Computed values

the gas-phase dissociative ionization e⁻ + Se(NHMe)(NEtMe) → Se(NEtMe) + NHMe⁺ (rearranged) + 2 e⁻ was studied in CCSD(T)//ωB97X-D3(BJ) (remark: not checked against measurements), where its minimum energy thermochemically required for the reaction at 0 K equals 8.02 eV.